First-principles data

monoclinic (P21/c) ZrO2 with Ga on 9.38% of the cation sites and V on 9.38% of the cation sites, stress-free, one quasi-random Zr26Ga3V3O64 cell by hybrid DFT (HSE06) (remark: not checked against measurements) → one third of the trace of the optical dielectric tensor 4.62
monoclinic HfO2 in P21/c, F on O's site next to Lu on Hf's site, in its lowest form at each charge by DFT (r2SCAN) (remark: the supercell may bias an open shell's anisotropy; not checked against measurements) → formation energy shift per percent of tensile biaxial (001) strain, q = -1, at EF = EV -113 meV/%, slope of defect formation energy vs. tensile strain, uniaxial stress along [100], charge -1, Fermi level at the valence band edge -96 meV/%